DFT results

At the GGA-PBEsol level, the band of the Si-O stretch of OH bonded to Si (2 modes per cell) at the reacting site before the step Hf-O-H* + InMe3 → Hf-O-InMe2* + CH4 (earlier: HfCl4 binds at O-H and loses Cl as HCl, then H2O replaces the grafted group's Cl with OH, releasing HCl (three times)) on SiO2(101) (α-cristobalite, 4.9 single silanols/nm²) (in-plane cell area of 1.6 nm²) (remark: not checked against measurements; rough, from few k-points) shows a per-cell infrared absorption intensity summed over x and y in the surface plane of 180 km/mol.